Relaxed structures from a DFT study of Pt on Mg's site in MgZn7Se8 (F-43m)

They can include metastable forms and reference structures, such as a clean host or a free molecule. Learned potentials proposed many of the starting structures, and made any amorphous part.

A periodic cell (Mg3PtSe32Zn28, charge -1, atomic moments summing to 0.8 μB), relaxed in r2SCAN:
64
Lattice="0 11.4043 0 -11.4043 0 0 0 0 11.4043" pbc="T T T"
Zn -2.759 8.61 0.042
Se -1.326 10.066 1.311
Se -9.813 1.423 1.423
Se -4.284 1.385 1.417
Se -1.419 4.218 1.375
Se -10.001 7.13 1.401
Se -4.205 7.154 1.419
Se -7.117 9.94 1.397
Se -7.105 4.275 1.451
Zn -11.367 2.76 2.772
Zn -5.68 2.828 2.838
Zn -8.571 5.695 2.815
Zn -2.838 5.665 2.812
Zn -5.682 8.513 2.817
Zn -0.09 8.597 2.758
Zn -8.531 11.34 2.841
Zn -2.781 11.308 2.76
Se -1.422 1.405 4.23
Se -7.179 1.463 4.214
Se -9.971 4.238 4.198
Se -7.127 7.11 4.248
Se -1.452 7.133 4.201
Se -9.99 9.941 4.243
Se -4.235 9.924 4.201
Se -4.244 4.253 4.262
Mg -5.728 11.379 5.628
Zn -8.583 2.856 5.67
Zn -2.765 2.875 5.722
Zn -5.698 5.672 5.669
Mg -0.026 5.68 5.706
Zn -8.57 8.529 5.676
Zn -2.863 8.505 5.655
Zn -0.008 11.386 5.662
Se -9.953 1.384 7.085
Se -4.29 1.465 7.054
Se -7.145 4.274 7.101
Se -4.274 7.093 7.105
Se -7.154 9.919 7.123
Se -1.437 9.941 7.073
Se -1.36 4.178 7.211
Se -9.975 7.183 7.157
Zn -3.013 11.272 8.396
Zn -5.694 2.839 8.52
Zn -8.587 5.699 8.521
Zn -2.797 5.656 8.503
Zn -5.733 8.496 8.527
Zn -8.55 11.368 8.535
Zn -11.396 8.619 8.599
Zn -11.249 2.561 8.812
Se -1.738 1.419 9.744
Se -7.103 1.416 9.939
Se -4.262 4.266 9.91
Se -7.237 7.183 9.932
Se -9.943 4.272 9.988
Se -1.422 7.131 9.955
Se -4.307 9.904 9.954
Se -10.036 10.115 9.99
Pt -11.286 0.653 11.057
Zn -2.899 2.813 11.378
Zn -8.491 2.859 11.4
Zn -0.012 5.692 11.376
Mg -5.708 5.752 11.36
Zn -8.659 8.629 11.372
Zn -5.702 11.377 11.37

A periodic cell (Mg7PtSe64Zn56, charge -1, atomic moments summing to 0.8 μB), relaxed in r2SCAN:
128
Lattice="-11.4043 0 11.4043 0 11.4043 11.4043 -11.4043 11.4043 0" pbc="T T T"
Zn -8.525 11.366 2.877
Se -4.271 4.26 4.263
Se -7.13 7.123 4.266
Se -9.992 9.962 4.269
Se -12.818 12.813 4.253
Zn -8.566 2.863 5.701
Zn -5.701 5.696 5.685
Zn -8.577 8.545 5.686
Zn -2.857 8.526 5.673
Mg -17.1 11.407 5.701
Zn -11.398 11.407 5.689
Mg -5.734 11.383 5.67
Zn -14.224 14.252 5.678
Se -7.121 4.274 7.123
Se -4.278 7.115 7.118
Se -12.825 9.977 7.129
Se -9.981 12.835 7.131
Se -15.625 12.867 7.147
Se -9.953 7.153 7.156
Se -7.178 9.931 7.154
Se -12.85 15.654 7.153
Zn -3.009 11.294 8.442
Zn -8.56 5.701 8.546
Zn -5.726 8.532 8.548
Zn -8.556 11.406 8.549
Zn -17.079 14.264 8.543
Zn -17.105 8.544 8.564
Zn -11.403 8.549 8.555
Zn -19.955 11.395 8.586
Zn -14.247 11.405 8.552
Zn -11.403 14.264 8.557
Zn -5.721 14.271 8.556
Zn -14.225 17.132 8.551
Zn -11.274 2.629 8.796
Se -9.945 9.942 9.95
Se -15.624 15.662 9.937
Se -9.931 4.289 10.015
Se -12.823 7.117 9.983
Se -7.17 7.148 9.952
Se -4.316 9.921 9.994
Se -15.667 9.973 9.982
Se -18.493 12.841 9.972
Se -7.141 12.829 9.983
Se -12.86 12.866 9.952
Se -9.987 15.693 9.985
Se -12.83 18.563 9.991
Pt -11.242 0.736 11.06
Zn -11.398 5.692 11.413
Zn -14.248 8.545 11.405
Zn -8.552 8.551 11.413
Zn -20.057 8.667 11.405
Zn -17.093 11.415 11.407
Mg -11.403 11.401 11.407
Zn -5.705 11.4 11.402
Zn -2.898 14.22 11.404
Zn -19.889 14.275 11.429
Zn -14.247 14.271 11.41
Zn -8.562 14.266 11.405
Mg -17.068 17.133 11.403
Zn -11.41 17.139 11.41
Zn -14.179 20.034 11.485
Se -12.821 4.223 12.805
Se -9.973 7.121 12.845
Se -18.513 9.973 12.827
Se -7.134 9.971 12.844
Se -15.668 12.841 12.842
Se -12.834 15.698 12.838
Se -9.998 18.563 12.833
Se -12.742 21.475 12.753
Se -15.638 7.138 12.853
Se -12.859 9.943 12.869
Se -4.289 12.799 12.855
Se -21.212 12.852 12.873
Se -9.952 12.865 12.866
Se -18.504 15.687 12.89
Se -7.171 15.655 12.863
Se -15.629 18.593 12.871
Zn -14.239 5.659 14.226
Zn -17.1 8.536 14.236
Zn -22.771 14.191 14.208
Zn -5.713 14.243 14.246
Zn -8.577 17.127 14.239
Zn -11.492 20.025 14.191
Zn -14.185 22.73 14.191
Zn -11.402 8.55 14.263
Zn -14.251 11.412 14.264
Zn -8.56 11.404 14.26
Zn -17.081 14.271 14.289
Zn -11.409 14.267 14.257
Zn -19.942 17.103 14.273
Zn -14.266 17.132 14.275
Zn -17.096 19.958 14.273
Se -12.862 7.131 15.63
Se -15.65 9.934 15.633
Se -21.362 15.645 15.637
Se -9.953 15.661 15.645
Se -15.637 21.356 15.649
Se -9.986 9.978 15.69
Se -12.834 12.842 15.69
Se -18.573 12.882 15.654
Se -7.169 12.861 15.652
Se -15.661 15.693 15.717
Se -18.539 18.546 15.703
Se -12.859 18.577 15.652
Zn -11.419 11.419 17.119
Zn -19.967 14.277 17.112
Mg -22.787 17.125 17.117
Zn -17.107 17.12 17.122
Mg -11.437 17.092 17.122
Zn -19.968 19.97 17.134
Zn -14.261 19.955 17.104
Zn -14.213 14.295 17.168
Se -12.853 9.957 18.506
Se -9.947 12.807 18.525
Se -15.719 12.879 18.512
Se -18.56 15.709 18.548
Se -12.775 15.589 18.645
Se -15.667 18.524 18.552
Se -21.384 18.621 18.608
Se -18.552 21.352 18.578
Zn -14.222 17.059 19.938
Zn -11.405 8.662 20.04
Zn -19.98 17.148 19.972
Se -13.131 12.836 21.174
Se -15.682 15.669 21.355
Se -18.627 18.632 21.374
Se -21.453 21.554 21.439
Mg -17.153 17.143 22.794

A periodic cell (Mg3PtSe32Zn28, atomic moments summing to 1.5 μB), relaxed in r2SCAN:
64
Lattice="0 11.4043 0 -11.4043 0 0 0 0 11.4043" pbc="T T T"
Zn -2.818 2.814 0.001
Zn -8.592 8.588 0.004
Zn -5.715 11.387 0.001
Pt -11.4 11.397 0.28
Se -4.281 1.42 1.415
Se -9.843 1.544 1.368
Se -1.422 4.271 1.42
Se -9.991 7.129 1.415
Se -1.56 9.851 1.392
Se -7.132 9.974 1.431
Se -7.124 4.28 1.48
Se -4.273 7.12 1.475
Zn -8.556 0.022 2.832
Zn -11.376 2.83 2.802
Zn -0.031 8.562 2.812
Zn -2.859 11.376 2.817
Zn -5.683 2.852 2.866
Zn -8.567 5.718 2.856
Zn -2.844 5.682 2.86
Zn -5.71 8.535 2.863
Se -1.412 1.41 4.223
Se -7.162 1.467 4.248
Se -9.952 4.241 4.237
Se -1.46 7.16 4.244
Se -4.25 9.938 4.246
Se -9.997 9.992 4.234
Se -4.26 4.268 4.295
Se -7.146 7.136 4.291
Mg -5.699 0.003 5.717
Zn -8.573 2.847 5.712
Zn -2.817 2.825 5.686
Mg -11.403 5.706 5.715
Zn -5.723 5.687 5.702
Zn -2.865 8.536 5.704
Zn -8.583 8.579 5.693
Zn -0.018 11.392 5.687
Se -9.994 1.416 7.123
Se -7.136 4.272 7.132
Se -4.29 7.115 7.124
Se -1.433 9.978 7.125
Se -4.193 1.44 7.171
Se -1.432 4.204 7.17
Se -9.966 7.204 7.175
Se -7.201 9.968 7.168
Zn -5.676 2.835 8.523
Zn -8.565 5.728 8.536
Zn -2.846 5.673 8.526
Zn -5.73 8.559 8.526
Zn -8.598 0.008 8.597
Zn -11.397 2.807 8.604
Zn -0.021 8.6 8.601
Zn -2.809 11.389 8.612
Se -4.218 4.216 9.937
Se -7.185 7.191 9.943
Se -7.103 1.428 9.956
Se -1.362 1.365 10.05
Se -9.965 4.295 9.96
Se -1.435 7.108 9.956
Se -10.038 10.039 10.041
Se -4.295 9.969 9.961
Zn -2.933 8.468 11.35
Zn -8.451 2.932 11.352
Mg -5.7 5.703 11.369
Zn -0.009 5.691 11.394

A periodic cell (Mg3PtSe32Zn28, charge +3, net moment 1 μB), relaxed in HSE06:
64
Lattice="0 11.4043 0 -11.4043 0 0 0 0 11.4043" pbc="T T T"
Pt -11.4 0.002 0.001
Mg -5.697 5.704 0.008
Zn -2.877 2.871 0.086
Zn -8.53 8.524 0.085
Se -9.997 1.404 1.354
Se -4.282 1.416 1.419
Se -1.416 4.287 1.416
Se -9.985 7.119 1.419
Se -7.114 9.984 1.416
Se -1.397 10.005 1.395
Se -7.174 4.228 1.451
Se -4.226 7.175 1.456
Zn -2.891 0.063 2.889
Zn -5.703 2.858 2.854
Zn -0.085 2.875 2.879
Zn -8.544 5.699 2.855
Zn -2.862 5.703 2.86
Zn -11.338 8.511 2.888
Zn -5.698 8.539 2.861
Zn -8.526 11.315 2.879
Se -7.183 1.454 4.214
Se -9.947 4.219 4.214
Se -1.456 7.175 4.225
Se -4.227 9.945 4.226
Se -1.42 1.417 4.281
Se -4.273 4.273 4.272
Se -7.128 7.128 4.273
Se -9.984 9.98 4.281
Zn -11.398 0.002 5.701
Zn -8.543 2.858 5.699
Zn -2.855 2.856 5.701
Zn -5.701 5.7 5.7
Mg -0.01 5.704 5.697
Zn -8.544 8.546 5.702
Zn -2.863 8.538 5.696
Mg -5.698 11.391 5.698
Se -9.975 1.426 7.107
Se -7.122 4.279 7.123
Se -4.274 7.128 7.128
Se -1.417 9.983 7.111
Se -4.214 1.453 7.183
Se -1.451 4.226 7.175
Se -9.948 7.187 7.183
Se -7.175 9.949 7.175
Zn -8.512 0.079 8.51
Zn -11.322 2.888 8.51
Zn -5.699 2.857 8.543
Zn -8.544 5.702 8.543
Zn -2.856 5.697 8.543
Zn -5.704 8.544 8.543
Zn -0.088 8.521 8.525
Zn -2.88 11.311 8.524
Se -4.213 4.216 9.948
Se -7.185 7.187 9.948
Se -7.11 1.426 9.974
Se -1.35 1.396 9.998
Se -9.975 4.291 9.974
Se -1.421 7.119 9.983
Se -4.282 9.98 9.983
Se -10.005 10.052 9.998
Zn -8.51 2.891 11.322
Zn -2.89 8.511 11.336
Zn -5.704 0.002 11.397
Zn -11.399 5.697 11.397

A periodic cell (Mg3PtSe32Zn28, charge +2, net moment 2 μB), relaxed in HSE06:
64
Lattice="0 11.4043 0 -11.4043 0 0 0 0 11.4043" pbc="T T T"
Mg -5.697 5.704 0.012
Zn -2.918 2.907 0.079
Zn -8.495 8.483 0.078
Se -9.992 1.408 1.329
Se -4.294 1.424 1.43
Se -1.427 4.295 1.423
Se -9.977 7.107 1.429
Se -7.106 9.973 1.423
Se -1.403 9.998 1.372
Se -7.175 4.226 1.454
Se -4.227 7.174 1.461
Zn -2.865 0.04 2.847
Zn -0.071 2.853 2.844
Zn -11.361 8.536 2.847
Zn -8.548 11.329 2.843
Zn -5.712 2.853 2.864
Zn -8.548 5.689 2.864
Zn -2.858 5.71 2.871
Zn -5.691 8.543 2.871
Se -7.195 1.445 4.216
Se -9.956 4.207 4.216
Se -1.448 7.185 4.228
Se -4.217 9.953 4.228
Se -1.42 1.412 4.27
Se -4.274 4.272 4.276
Se -7.129 7.126 4.277
Se -9.989 9.981 4.27
Zn -11.401 -0.001 5.703
Zn -8.563 2.839 5.707
Zn -2.847 2.852 5.697
Zn -5.702 5.699 5.7
Mg -0.002 5.707 5.693
Zn -8.549 8.554 5.697
Zn -2.849 8.553 5.706
Mg -5.695 11.399 5.693
Se -9.984 1.416 7.135
Se -7.13 4.271 7.114
Se -4.27 7.131 7.121
Se -1.411 9.989 7.139
Se -4.213 1.452 7.178
Se -1.446 4.231 7.166
Se -9.948 7.188 7.178
Se -7.171 9.954 7.166
Zn -8.526 0.042 8.542
Zn -11.359 2.874 8.542
Zn -5.698 2.858 8.535
Zn -8.542 5.702 8.535
Zn -2.854 5.698 8.536
Zn -5.702 8.547 8.536
Zn -0.051 8.537 8.558
Zn -2.864 11.35 8.559
Se -4.241 4.245 9.937
Se -7.156 7.16 9.937
Se -7.105 1.425 9.967
Se -1.423 1.472 10.045
Se -9.975 4.296 9.967
Se -1.42 7.117 9.98
Se -9.93 9.979 10.046
Se -4.284 9.98 9.98
Zn -8.51 2.89 11.317
Zn -2.884 8.516 11.342
Pt -11.394 0.008 11.352
Zn -5.702 0.001 11.403
Zn -11.399 5.698 11.403

A periodic cell (Mg3PtSe32Zn28, charge +1, net moment 3 μB), relaxed in HSE06 with forces of up to 0.14 eV/Å left:
64
Lattice="0 11.4043 0 -11.4043 0 0 0 0 11.4043" pbc="T T T"
Zn -2.859 2.853 0.039
Mg -5.693 5.709 0.002
Zn -8.549 8.542 0.038
Se -9.983 1.419 1.423
Se -4.281 1.422 1.421
Se -7.165 4.236 1.446
Se -1.422 4.279 1.421
Se -9.979 7.12 1.421
Se -4.222 7.18 1.446
Se -7.122 9.978 1.421
Se -1.398 10.004 1.397
Zn -2.846 0.036 2.846
Zn -11.365 8.555 2.845
Zn -5.705 2.853 2.852
Zn -0.039 2.854 2.86
Zn -8.548 5.696 2.852
Zn -2.851 5.707 2.851
Zn -5.695 8.549 2.852
Zn -8.546 11.362 2.859
Se -7.168 1.451 4.231
Se -9.951 4.233 4.232
Se -1.447 7.179 4.222
Se -4.223 9.954 4.222
Se -1.422 1.423 4.28
Se -4.272 4.277 4.271
Se -7.124 7.128 4.271
Se -9.977 9.978 4.28
Zn -8.552 2.849 5.702
Zn -2.854 2.854 5.705
Zn -5.701 5.7 5.7
Mg -0.002 5.709 5.694
Zn -8.547 8.546 5.704
Zn -2.853 8.548 5.694
Mg -5.694 11.398 5.694
Zn 0.001 11.4 5.702
Se -9.979 1.421 7.123
Se -7.127 4.273 7.126
Se -4.272 7.129 7.123
Se -1.421 9.978 7.12
Se -4.232 1.45 7.168
Se -1.447 4.236 7.164
Se -9.951 7.17 7.169
Se -7.166 9.954 7.164
Zn -8.548 0.027 8.546
Zn -11.374 2.852 8.545
Zn -2.855 5.694 8.546
Zn -5.707 8.546 8.546
Zn -0.039 8.541 8.547
Zn -2.859 11.362 8.546
Zn -5.704 2.848 8.553
Zn -8.552 5.697 8.552
Se -7.124 1.421 9.978
Se -1.422 1.418 9.982
Se -4.232 4.232 9.951
Se -9.979 4.276 9.978
Se -1.422 7.118 9.976
Se -7.17 7.169 9.951
Se -9.985 9.98 9.983
Se -4.282 9.978 9.976
Pt -11.386 0.016 11.387
Zn -8.547 2.853 11.374
Zn 0 5.696 11.402
Zn -2.845 8.555 11.364
Zn -5.703 11.399 11.403

A periodic cell (Mg3PtSe32Zn28, net moment 2 μB), relaxed in HSE06 with forces of up to 0.11 eV/Å left:
64
Lattice="0 11.4043 0 -11.4043 0 0 0 0 11.4043" pbc="T T T"
Zn -2.805 2.817 -0.001
Zn -8.585 8.596 -0.001
Pt -0.074 11.329 0.17
Se -9.936 1.466 1.325
Se -4.264 1.424 1.417
Se -7.147 4.254 1.447
Se -1.416 4.281 1.415
Se -9.975 7.135 1.417
Se -7.12 9.984 1.415
Se -4.28 7.121 1.464
Se -1.552 9.847 1.483
Zn -8.58 0.01 2.795
Zn -11.392 2.821 2.796
Zn -5.696 2.847 2.839
Zn -8.553 5.704 2.84
Zn -2.851 5.688 2.853
Zn -5.713 8.549 2.853
Zn -0.012 8.525 2.859
Zn -2.874 11.386 2.859
Se -7.167 1.448 4.218
Se -1.412 1.418 4.244
Se -9.953 4.234 4.219
Se -9.982 9.989 4.244
Se -4.269 4.265 4.277
Se -7.136 7.132 4.277
Se -1.458 7.134 4.267
Se -4.267 9.942 4.267
Zn -11.398 0.002 5.69
Mg -5.71 0.013 5.714
Zn -2.828 2.838 5.691
Zn -8.542 2.858 5.681
Mg -11.386 5.691 5.715
Zn -5.698 5.702 5.694
Zn -2.852 8.548 5.713
Zn -8.562 8.573 5.691
Se -9.966 1.436 7.104
Se -7.12 4.281 7.119
Se -4.276 7.124 7.131
Se -1.416 9.986 7.121
Se -4.206 1.443 7.169
Se -1.437 4.223 7.166
Se -9.958 7.196 7.169
Se -7.178 9.964 7.167
Zn -5.673 2.858 8.533
Zn -8.543 5.73 8.533
Zn -2.836 5.692 8.543
Zn -5.709 8.565 8.542
Zn -8.567 0.031 8.57
Zn -11.37 2.835 8.568
Zn 0 8.603 8.593
Zn -2.798 11.402 8.593
Se -4.213 4.228 9.95
Se -7.174 7.189 9.95
Se -7.095 1.438 9.957
Se -1.334 1.4 10.012
Se -9.961 4.307 9.956
Se -1.42 7.131 9.967
Se -4.27 9.98 9.967
Se -10.004 10.067 10.014
Zn -5.695 0.001 11.396
Zn -8.515 2.886 11.352
Zn -11.398 5.707 11.396
Mg -5.708 5.695 11.373
Zn -2.907 8.493 11.381

A periodic cell (Mg3PtSe32Zn28, charge -1, net moment 1 μB), relaxed in HSE06:
64
Lattice="0 11.4043 0 -11.4043 0 0 0 0 11.4043" pbc="T T T"
Zn -8.552 2.849 0.017
Zn -2.853 8.547 0.013
Pt -0.002 11.385 0.132
Se -4.257 1.42 1.412
Se -7.132 4.268 1.449
Se -1.416 4.264 1.413
Se -9.981 7.146 1.412
Se -4.266 7.136 1.45
Se -7.141 9.986 1.412
Se -9.917 1.496 1.464
Se -1.5 9.91 1.47
Zn -8.564 0.035 2.838
Zn -11.371 2.845 2.844
Zn -5.683 2.85 2.831
Zn -8.55 5.719 2.831
Zn -2.851 5.683 2.833
Zn -5.719 8.553 2.832
Zn -0.032 8.564 2.841
Zn -2.842 11.373 2.846
Se -7.128 1.465 4.249
Se -1.421 1.428 4.262
Se -9.936 4.277 4.252
Se -4.269 4.272 4.277
Se -7.127 7.132 4.275
Se -1.462 7.132 4.25
Se -4.272 9.94 4.251
Se -9.973 9.98 4.261
Zn -11.4 0 5.69
Mg -5.698 0.001 5.716
Zn -2.84 2.839 5.7
Zn -8.536 2.865 5.688
Zn -5.701 5.699 5.7
Mg 0.001 5.703 5.715
Zn -2.865 8.537 5.686
Zn -8.56 8.559 5.698
Se -9.963 1.438 7.097
Se -7.117 4.281 7.133
Se -4.278 7.12 7.128
Se -1.432 9.969 7.093
Se -4.232 1.449 7.164
Se -1.447 4.234 7.161
Se -9.95 7.166 7.16
Se -7.163 9.952 7.158
Zn -11.403 2.811 8.567
Zn -5.691 2.843 8.558
Zn -8.557 5.708 8.556
Zn -2.846 5.688 8.552
Zn -5.712 8.553 8.551
Zn 0 8.586 8.56
Zn -8.585 11.401 8.562
Zn -2.81 11.4 8.567
Se -10.039 10.041 9.937
Se -7.125 1.429 9.97
Se -1.352 1.355 9.955
Se -4.215 4.218 9.957
Se -9.971 4.276 9.968
Se -1.427 7.128 9.965
Se -7.182 7.185 9.956
Se -4.273 9.973 9.965
Zn -2.767 2.768 11.366
Mg -5.698 5.702 11.369
Zn 0.001 5.703 11.394
Zn -8.634 8.634 11.361
Zn -5.698 11.4 11.394

A periodic cell (Mg3PtSe32Zn28, charge -2), relaxed in HSE06 with forces of up to 0.14 eV/Å left:
64
Lattice="0 11.4043 0 -11.4043 0 0 0 0 11.4043" pbc="T T T"
Zn -8.501 2.85 0.043
Zn -2.168 2.259 0.372
Se -1.358 10.129 1.266
Se -4.243 1.392 1.424
Se -9.973 1.46 1.394
Se -7.097 4.299 1.431
Se -9.99 7.159 1.38
Se -4.246 7.17 1.372
Se -7.134 9.98 1.359
Se -1.365 4.293 1.468
Zn -0.063 8.662 2.705
Zn -5.667 2.861 2.81
Zn -8.572 5.71 2.801
Zn -2.891 5.7 2.795
Zn -5.712 8.538 2.773
Zn -2.812 11.313 2.805
Zn -8.61 11.384 2.76
Zn -11.326 2.845 2.876
Se -7.214 1.478 4.147
Se -1.455 7.183 4.123
Se -4.27 4.277 4.25
Se -7.141 7.138 4.227
Se -4.269 9.92 4.204
Se -10.006 9.983 4.235
Se -1.431 1.424 4.251
Se -9.932 4.294 4.273
Mg -5.774 0.003 5.582
Zn -2.872 8.487 5.622
Zn -0.026 0.012 5.7
Zn -8.556 2.851 5.708
Zn -2.801 2.894 5.737
Zn -5.719 5.699 5.66
Mg -0.105 5.714 5.684
Zn -8.595 8.543 5.661
Se -4.342 1.446 7.026
Se -1.431 9.889 7.038
Se -9.93 1.378 7.125
Se -7.115 4.267 7.104
Se -4.282 7.101 7.082
Se -9.992 7.168 7.124
Se -7.149 9.919 7.092
Se -1.392 4.21 7.163
Zn -3.018 11.211 8.345
Zn -2.877 5.573 8.494
Zn -8.575 5.696 8.48
Zn -5.736 8.489 8.502
Zn -5.626 2.887 8.585
Zn -11.376 8.6 8.61
Zn -8.548 11.302 8.555
Zn -10.977 2.253 9.2
Se -1.841 1.517 9.5
Se -7.117 1.424 9.94
Se -1.443 7.108 9.928
Se -7.24 7.184 9.911
Se -4.325 9.898 9.937
Se -4.196 4.207 9.989
Se -9.907 4.297 10
Se -10.094 10.123 10.001
Pt -0.221 0.731 11.155
Mg -5.682 5.715 11.266
Zn -8.666 8.656 11.307
Zn -5.672 0.013 11.353
Zn -0.015 5.702 11.365
Zn -2.758 8.605 11.403

A periodic cell (Mg3PtSe32Zn28, charge +4), relaxed in HSE06:
64
Lattice="0 11.4043 0 -11.4043 0 0 0 0 11.4043" pbc="T T T"
Zn -5.719 -0.001 -0.001
Mg -5.697 5.713 0.024
Zn -0.008 5.692 0
Zn -2.925 2.907 0.099
Zn -8.503 8.484 0.101
Se -1.306 10.102 1.293
Se -10.027 1.383 1.446
Se -4.306 1.428 1.418
Se -1.428 4.287 1.421
Se -9.981 7.102 1.419
Se -4.202 7.208 1.446
Se -7.123 9.982 1.421
Se -7.187 4.222 1.453
Zn -2.893 0.122 2.883
Zn -5.717 2.868 2.872
Zn -0.104 2.911 2.922
Zn -8.541 5.692 2.872
Zn -2.869 5.716 2.861
Zn -11.284 8.515 2.887
Zn -5.693 8.542 2.861
Zn -8.498 11.304 2.922
Se -7.181 1.464 4.238
Se -9.946 4.228 4.239
Se -1.454 7.209 4.194
Se -4.202 9.957 4.195
Se -1.425 1.427 4.297
Se -4.278 4.286 4.273
Se -7.124 7.132 4.273
Se -9.981 9.985 4.299
Zn -8.559 2.85 5.723
Zn -2.877 2.867 5.71
Zn -5.715 5.695 5.708
Mg -0.036 5.714 5.69
Zn -8.542 8.533 5.711
Zn -2.869 8.542 5.686
Mg -5.697 11.376 5.691
Zn -0.008 11.403 5.708
Se -9.997 1.413 7.129
Se -7.135 4.275 7.13
Se -4.278 7.132 7.119
Se -1.428 9.982 7.115
Se -4.243 1.464 7.176
Se -1.459 4.22 7.182
Se -9.947 7.166 7.176
Se -7.19 9.952 7.184
Zn -8.53 0.071 8.521
Zn -11.338 2.882 8.519
Zn -2.879 5.69 8.534
Zn -5.719 8.532 8.535
Zn -0.107 8.482 8.493
Zn -2.927 11.303 8.492
Zn -5.728 2.849 8.553
Zn -8.56 5.682 8.554
Se -4.242 4.225 9.941
Se -7.184 7.169 9.942
Se -7.138 1.413 9.99
Se -1.443 1.367 10.03
Se -9.997 4.273 9.99
Se -1.426 7.103 9.975
Se -10.042 9.966 10.028
Se -4.307 9.986 9.974
Pt -11.339 0.07 11.348
Zn -8.525 2.885 11.333
Zn -2.894 8.517 11.279

A periodic cell (Mg3PtSe32Zn28, charge +2), relaxed in HSE06 with forces of up to 0.11 eV/Å left:
64
Lattice="0 11.4043 0 -11.4043 0 0 0 0 11.4043" pbc="T T T"
Zn -2.83 2.838 0.066
Zn -8.56 8.574 0.061
Pt -0.087 11.298 0.164
Se -9.958 1.436 1.223
Se -4.271 1.416 1.419
Se -1.41 4.29 1.413
Se -9.987 7.137 1.416
Se -7.109 9.99 1.413
Se -7.17 4.233 1.45
Se -4.283 7.118 1.474
Se -1.55 9.876 1.453
Zn -0.042 2.83 2.81
Zn -5.699 2.854 2.845
Zn -8.551 5.706 2.843
Zn -8.564 11.357 2.813
Zn -2.92 0.026 2.907
Zn -2.862 5.686 2.865
Zn -11.38 8.497 2.894
Zn -5.715 8.538 2.865
Se -7.187 1.447 4.194
Se -9.957 4.214 4.191
Se -9.989 9.989 4.25
Se -1.412 1.411 4.251
Se -4.273 4.261 4.281
Se -7.141 7.127 4.28
Se -1.465 7.143 4.258
Se -4.264 9.932 4.264
Zn -11.394 0.007 5.692
Mg -5.714 0.007 5.715
Zn -2.832 2.845 5.694
Zn -8.533 2.872 5.67
Mg -11.397 5.687 5.715
Zn -5.698 5.703 5.696
Zn -2.861 8.539 5.713
Zn -8.557 8.567 5.692
Se -9.957 1.443 7.084
Se -7.117 4.284 7.117
Se -4.276 7.122 7.137
Se -1.411 9.989 7.114
Se -4.184 1.44 7.185
Se -1.437 4.205 7.189
Se -9.963 7.217 7.185
Se -7.19 9.96 7.182
Zn -8.517 0.101 8.526
Zn -11.303 2.867 8.539
Zn -5.659 2.872 8.522
Zn -8.533 5.74 8.522
Zn -2.837 5.697 8.543
Zn -5.704 8.559 8.541
Zn -0.056 8.584 8.576
Zn -2.824 11.339 8.573
Se -7.067 1.45 9.948
Se -1.26 1.367 10.044
Se -4.187 4.212 9.954
Se -9.953 4.329 9.95
Se -1.42 7.133 9.983
Se -7.19 7.211 9.952
Se -4.274 9.978 9.981
Se -10.011 10.153 10.029
Zn -8.481 2.917 11.284
Zn -5.696 0.006 11.392
Zn -11.395 5.706 11.393
Mg -5.716 5.685 11.382
Zn -2.954 8.449 11.355

A periodic cell (Mg3PtSe32Zn28, charge +1, net moment 1 μB), relaxed in HSE06 with forces of up to 0.17 eV/Å left:
64
Lattice="0 11.4043 0 -11.4043 0 0 0 0 11.4043" pbc="T T T"
Zn -2.865 2.868 0.053
Zn -8.533 8.537 0.054
Pt -0.004 11.397 0.285
Se -9.849 1.55 1.226
Se -1.558 9.843 1.288
Se -4.287 1.424 1.425
Se -1.419 4.296 1.42
Se -9.976 7.114 1.425
Se -7.104 9.981 1.421
Se -7.122 4.279 1.476
Se -4.287 7.113 1.483
Zn -8.567 0 2.775
Zn -11.399 2.833 2.774
Zn -0.014 8.544 2.798
Zn -2.855 11.387 2.799
Zn -5.7 2.844 2.87
Zn -8.555 5.7 2.87
Zn -2.85 5.693 2.874
Zn -5.705 8.55 2.875
Se -7.186 1.442 4.225
Se -1.399 1.403 4.207
Se -9.959 4.214 4.224
Se -1.446 7.172 4.241
Se -9.998 10.001 4.206
Se -4.228 9.955 4.24
Se -4.262 4.26 4.29
Se -7.14 7.139 4.29
Zn -11.4 0.001 5.679
Zn -8.562 2.839 5.709
Zn -2.814 2.82 5.68
Zn -5.699 5.702 5.693
Mg 0.001 5.695 5.714
Zn -8.581 8.586 5.68
Zn -2.842 8.558 5.716
Mg -5.705 11.401 5.713
Se -9.989 1.413 7.14
Se -7.124 4.277 7.111
Se -4.274 7.128 7.12
Se -1.406 9.996 7.139
Se -4.179 1.425 7.174
Se -1.425 4.185 7.179
Se -9.977 7.223 7.175
Se -7.217 9.977 7.179
Zn -5.666 2.852 8.504
Zn -8.55 5.736 8.504
Zn -2.844 5.675 8.514
Zn -5.728 8.558 8.513
Zn -8.591 0.027 8.617
Zn -11.375 2.812 8.617
Zn -0.03 8.598 8.621
Zn -2.805 11.372 8.62
Se -7.079 1.439 9.942
Se -4.221 4.227 9.935
Se -9.962 4.322 9.942
Se -7.175 7.181 9.934
Se -1.431 7.1 9.957
Se -4.302 9.969 9.956
Se -1.353 1.373 10.148
Se -10.028 10.049 10.15
Zn -8.409 2.991 11.279
Zn -2.985 8.416 11.314
Zn -5.696 0.003 11.394
Zn -11.397 5.705 11.394
Mg -5.702 5.701 11.372
